Simulation summary

Task: estimate the hybrid DFT (HSE06) result for an interstitial W atom in gallium arsenide (GaAs) (charge +1, spin 1/2, about C3v symmetry, nucleus: As with 4 Ga at 2.37 to 2.46 Å, 5.11 Å from the atom with the most spin) (remark: the isotropic part lacks core polarization; in a test radical the isotropic part was over 25% off the all-electron value).
Answer: isotropic ⁷⁵As hyperfine coupling a 64.5 MHz and axial ⁷⁵As hyperfine coupling b (A∥ = a + 2b) 12.3 MHz